{"formula": "tetragonal MnNi3Co", "sg": "I4mm", "xc": "PBEsol", "mean atomic volume [Å^3/atom]": 11.0}